Calculated properties

amorphous In-Ga-Zn-O (In:Ga:Zn = 1:3:2), Ga atom (bonded to 4 O; 3.70 Å from the defect) at an O vacancy (charge +2; the missing O was bonded to 1 In, 1 Ga and 2 Zn; nearest metals Ga at 1.9 Å, Zn at 2.3 Å, Zn at 2.3 Å, In at 2.8 Å and Zn at 3.4 Å) | DFT (r2SCAN) (remark: not checked against measurements; a learned potential made the glass; without the cell's charged background, about 0.2 eV higher per unit of positive charge; with the core hole its sign may differ) | initial-state Ga 1s binding energy relative to the average for gallium in the defect-free film 0.45 eV | Ga 1s binding energy shift without final-state effects, relative to the same atom in the absence of the defect 0.46 eV
clean monoclinic ZrO$_2$($\bar{1}$11) surface, O atom (bonded to C, and to Zr of the surface) of intact adsorbed EtCOOH, adsorbed at an areal density of 0.75/nm² | r2SCAN on r2SCAN+rVV10 geometries (remark: at best metastable, as a reacted form is lower; a bond of the surface opens) | Bader charge on O in the ground state -1.28 e | final-state Bader charge of O, including the core-hole charge -0.74 e | screening electrons gained by the adsorbate with the core hole (Bader count, which overstates charge transfer) 0.33
TiN(111)/o-Hf$_{0.5}$Zr$_{0.5}$O$_2$/TiN(111) capacitor with 5.6 excess O atoms/nm², O atom (bonded to 2 Hf at 2.11 to 2.33 Å, 1 Zr at 2.21 Å and 1 La at 2.36 Å; bonded to the added La; 4.1 Å into the orthorhombic Hf0.5Zr0.5O2 from the electrode's outer plane that the polarization points away from) at La on Zr's site (2.9 Å into the orthorhombic Hf0.5Zr0.5O2 from the electrode's outer plane that the polarization points away from) in a stack | r2SCAN ΔSCF (remark: atoms' shifts narrowly missed their lab check; one small model of the interface; the oxide has a head-to-head domain wall; the shift's zero is unsure by a few tenths of an eV) | O 1s BE shift with respect to the mean pristine orthorhombic Hf$_{0.5}$Zr$_{0.5}$O$_2$ line between 3 and 5.5 Å from the metal -0.45 eV
beta-Si$_3$N$_4$ [P6$_3$/m, No. 176], N vacancy next to an Al dopant on a Si site, N site with Si coordination number 3 and average bond distance 1.73 Å, supercell moment 0 μB for charge +2, 1 μB for charge +1 | HISS (remark: one charge is never the lowest (negative U); this method missed its lab check) | (+2/+1) thermodynamic transition level above the valence band edge 2.00 eV | (+2/+1) thermodynamic transition level below the conduction band edge 4.63 eV
reaction Ru(C6H6)(chd)(g) + 8 H2(g) → Ru(s) + C6H6(g) + 6 CH4(g), chd: 1,3-cyclohexadiene | RPBE//rev-vdW-DF2 (remark: this method missed its lab check, putting depositions too far uphill) | reaction energy (electronic) -8.33 eV | reaction free energy at 200 °C with each gas at 1 bar -6.51 eV | reaction free energy at 300 °C with each gas at 1 bar -6.37 eV | reaction free energy at 400 °C with each gas at 1 bar -6.20 eV
HCOOH* → COOH* + H* on Ir(100) | non-spin-polarized r2SCAN+rVV10//rev-vdW-DF2 in VASP (remark: the same calculation in rev-vdW-DF2 missed its lab check; these minima needn't be the lowest) | forward reaction barrier relative to the local minimum directly before the TS 0.087 eV | reverse E$_a$ from the product-side minimum next to the TS 1.169 eV
SOCl$_2$ on H-terminated Si(111), all top-layer Si dangling bonds capped by H, intact molecule, surface coverage 0.87 nm^-2 | RPBE-D3//r2SCAN+rVV10 (remark: not checked against measurements; at best metastable, as a reacted form is lower in r2SCAN+rVV10) | E$_{ads}$ (negative for stable adsorption) -0.30 eV
In-Ga-O in the amorphous phase (In:Ga at. ratio 1:5), O atom (bonded to 1 In and 2 Ga; 3.24 Å from the defect) at an O vacancy holding two H (charge 0; as two H on metals; the missing O was bonded to 1 In and 2 Ga; nearest metals Ga at 2.0 Å, In at 2.0 Å, Ga at 2.4 Å, Ga at 3.0 Å and Ga at 3.2 Å) | DFT (r2SCAN) (remark: such values missed their lab check; a learned potential made the glass) | ¹⁷O NMR quadrupolar coupling parameter C_Q 6.11 MHz | quadrupole asymmetry parameter η 0.37
excess hydrogen atom in a-Ta$_{50}$C$_{25}$N$_{25}$, one simulation box, in the deepest energy well, surrounded by Ta at 1.90, 2.05 and 2.15 Å | DFT (r2SCAN) (remark: a learned potential made the glass) | AIM charge of H -0.50 e | estimated partial volume per H atom 0.5 Å³ | maximum host-atom displacement d$_{max}$ (found for tantalum) 0.05 Å
vanadium at the Σ5 (310)[001] symmetric tilt grain boundary in bcc molybdenum, Γ = 1/0.78 atoms/nm² | DFT (r2SCAN) (remark: not checked against measurements) | free surface segregation energy E$_{seg}$ (bulk Mo substitutional reference, most stable site on either fracture surface, exothermic negative) -0.03 eV
MgZnO$_2$ [Pmc2$_1$, No. 26], Be dopant on a Mg site, alloy with an ordered atomic arrangement | DD-RSH-CAM (remark: the host's gap may be too wide) | (+2/+1) thermodynamic transition level above the valence band edge 1.16 eV | (+2/+1) thermodynamic transition level below the conduction band edge 4.57 eV | (+1/0) thermodynamic transition level above the valence band edge 1.71 eV | (+1/0) thermodynamic transition level below the conduction band edge 4.02 eV
Al7BN8 [Cm], interstitial Pt, an ordered alloy | r2SCAN with HSE06 band edges (remark: a lower state may be missing) | zero-phonon line energy E$_{ZPL}$ for capture of an electron by the defect with charge +1 3.59 eV | lattice relaxation energy for electron capture by the +1 charge state 0.81 eV | average phonon energy for electron capture in charge state +1 80 meV | lower limit of the Huang-Rhys parameter for electron capture at q = +1 10.1 | classical electron capture barrier for charge state +1 2.40 eV | FWHM at room temperature of the luminescence from electron capture by a centre of charge +1 0.63 eV
Ga-Zn-O in the amorphous phase (Ga:Zn at. ratio 2:1), O atom (of a hydroxyl; neighbours Ga at 2.00 Å (which has 3 O), Zn at 2.07 Å (5 O), Zn at 2.23 Å (4 O); H at 0.986 Å; 0.99 Å from the defect) at interstitial H (charge -1; as a hydroxyl; nearest metals Zn at 2.4 Å, Ga at 2.4 Å, Ga at 2.4 Å, Zn at 2.5 Å and Ga at 2.6 Å) | HSE06 ΔSCF on r2SCAN geometries (remark: a learned potential made the glass; metals trap two of the electrons; includes a lasting rearrangement of the glass; without the cell's charged background, about 0.2 eV higher per unit of positive charge) | O 1s BE shift vs. mean O BE of the defect-free film 0.63 eV
InGaZnO$_4$ in a low-density amorphous state at 4.75 g/cm³, hydroxyl's O at interstitial H (charge +1) | HSE06 ΔSCF on r2SCAN geometries (remark: a learned potential made the glass; without the cell's charged background, about 0.2 eV higher per unit of positive charge; some sites aren't minima in HSE06; some sites include a lasting rearrangement of the glass) | mean shift in O 1s core-electron binding energy (ΔCEBE) across the 4 sites whose first coordination shell is 1 In, 1 Ga and 1 Zn, measured from the O average in the defect-free film 1.88 eV
non-crystalline SnO$_2$, reaction Sn-O + H2O → Sn-OH + H-O of one molecule with one Sn-O bond, one bond chosen as representative, 2.22 Å long, coordination 7 O at the attacked Sn and 3 Sn at the leaving O, angles to the bond at that O 113° and 139° | r2SCAN+rVV10 (remark: this method missed its lab check on reaction energies; a learned potential made the glass; other bonds change too; the search is unsure in glasses with a metal; the attacked bond doesn't fully break) | reaction free energy (25 °C, 1 bar of each gas) 1.31 eV | reaction free energy (400 °C, 1 bar of each gas) 1.96 eV | reaction free energy (900 °C, 1 bar of each gas) 2.80 eV
cubic GaP, Te dopant on a P site next to a Mg dopant on a Ga site, charge 0, atom: Te with 3 Ga at 2.61 Å and 1 Mg at 2.72 Å, part of the defect | HSE06 ΔSCF on r2SCAN geometries (remark: such values missed their lab check, which had only other elements; one k-point can split like atoms by about 0.3 eV) | Te 3d core-level shift with respect to Te_P in the +1 charge state -0.56 eV
gas-phase protonolysis CoCl$_2$ + HN(CH$_3$)$_2$ → Co(N(CH$_3$)$_2$)Cl + HCl | collision-limit rate theory on CCSD(T)//ωB97X-D3(BJ) (remark: the same calculation in ωB97M-V missed its lab check on rates; no saddle was found, and the real rate may be far lower; the pair may be trapped as a complex) | upper bound on log10 k$_{HPL}$ at 100 °C (k in cm³/molecule/s) -20.1 | upper bound on log10 k$_{HPL}$ at 200 °C (k in cm³/molecule/s) -17.7 | upper bound on log10 k$_{HPL}$ at 300 °C (k in cm³/molecule/s) -16.1 | upper bound on log10 k$_{HPL}$ at 400 °C (k in cm³/molecule/s) -15.0
amorphous In-Ga-Zn-O (In:Ga:Zn = 1:2:1), O atom (bonded to 1 In and 2 Ga; 2.96 Å from the defect) at an O vacancy holding one H (charge -1; as H on metal; the missing O was bonded to 1 In and 2 Ga; nearest metals Ga at 1.9 Å, Ga at 1.9 Å, Zn at 3.0 Å, Ga at 3.1 Å and Ga at 3.2 Å) | DFT (r2SCAN) (remark: such values missed their lab check; a learned potential made the glass; it may ionize in a larger cell; metals trap two of the electrons, and in HSE06 such forms are almost never as stable as charge +1; includes a lasting rearrangement of the glass) | ¹⁷O NMR quadrupolar coupling parameter C_Q 6.06 MHz | quadrupole asymmetry parameter η 0.35
vacant O site near the boundary between Al$_2$SiO$_5$ and GaN(0001), 3.0 Å into a-Al$_2$SiO$_5$, interface 1 = Ga-face (0001) GaN in contact with Al$_2$SiO$_5$, site bonded to 1 Al + 1 Si | hybrid DFT (HSE06) (remark: one site in one model) | net spin moment of the cell at charge +1 1 μB | shortest distance between neighbouring atoms across the vacancy, Si-Al, charge state +1 3.29 Å | Hirshfeld spin population of the most spin-polarized atom, Si, charge state +1 0.59 μB
In-Ga-O in the amorphous phase (In:Ga at. ratio 2:1), O atom (bonded to 1 In and 2 Ga; 2.88 Å from the defect) at an O vacancy (charge 0; the missing O was bonded to 2 In and 2 Ga; nearest metals In at 1.7 Å, Ga at 1.7 Å, In at 2.1 Å, Ga at 2.9 Å and Ga at 3.6 Å) | LAK on r2SCAN geometries (remark: such values missed their lab check; a learned potential made the glass; includes a lasting rearrangement of the glass) | ¹⁷O NMR quadrupolar coupling parameter C_Q 4.70 MHz
amorphous In-Ga-Zn oxide (In:Ga:Zn = 2:3:1), In atom (with a share of the trapped electrons; neighbours O at 2.14, 2.17 and 2.30 Å; nearest metal Zn at 2.74 Å; 1.99 Å from the defect) at an O vacancy with one H 3.0 Å away (charge -1; as H on metal; the missing O was bonded to 2 Ga and 1 Zn; the metals nearest to the vacant site are Zn at 1.8 Å, In at 2.0 Å, In at 2.5 Å, Ga at 3.3 Å and Ga at 3.5 Å) | DFT (r2SCAN) (remark: a learned potential made the glass; metals trap two of the electrons, and in HSE06 such forms are almost never as stable as charge +1; includes a lasting rearrangement of the glass) | Δn$_s$ in the atomic sphere relative to the same atom without the defect 0.20
fluorinated wurtzite ZnO(10$\bar{1}$0) slab, 11.9 F per nm², surface O atom (bonded to 2 Zn, and to Si of the adsorbate; 1.3 Å below the adsorbate-free surface's top heavy atom) beside reacted SiCl4 (split into Cl3Si (on O) and Cl (on Zn)), adsorbed at an areal density of 0.75/nm² | HSE06 ΔSCF on r2SCAN+rVV10 geometries (remark: its lab check passed, but had no case like this; the surface is metastable, as it has a lower form; other products may be lower) | E$_B$(O 1s) (adsorbate-free surface E$_{vac}$ = 0, calibrated to one experimental line) 538.58 eV | O 1s BE shift from the substrate signal 1.33 eV
ZnTe (F-43m) at 6.25% P occupancy of the Te site (1.1×10²¹ P atoms per cm³), ordered doping with neutral centers, lattice parameters constrained to undoped r2SCAN+rVV10 values, excluding spin-orbit coupling | LAK on r2SCAN geometries (remark: not checked against measurements) | height of the valence-band maximum (VBM) above the Fermi energy 0.240 eV | depth of E$_F$ below the CB edge 2.317 eV
hexagonal La$_2$O$_3$ [P$\bar{3}$m1, No. 164], O vacancy next to a N dopant on an O site, charge 0, spin 1/2, on the O site with 6 La at a mean 2.73 Å and the O site with 4 La at a mean 2.39 Å, about Cs symmetry, nucleus: La with 6 O at 2.30 to 2.71 Å, 3.91 Å from the atom with the most spin, mean of 2 alike | r2SCAN on HSE06 geometries (remark: the isotropic part lacks core polarization) | ¹³⁹La isotropic hyperfine coupling constant 156 MHz | anisotropic ¹³⁹La hyperfine coupling constant b (A∥ = a + 2b) 23.6 MHz